DFT results

r²SCAN gives TaO(AsO4) (Cmc21) a density of 5.11 g/cm³, an energy above competing phases of -57 meV/atom and a cohesive energy of 5.76 eV/atom. HSE gives ordered NaGa0.5Al0.5Se2 (I-42m) a volume of 23.2 Å³/atom. r²SCAN predicts that the (01-18) surface of Pb5Hf4ZrO15 (R3m) has a surface energy of 1.12 J/m2. GGA-PBEsol gives U3Hf5C8 (C2/m) a formation energy of -0.63 eV/atom.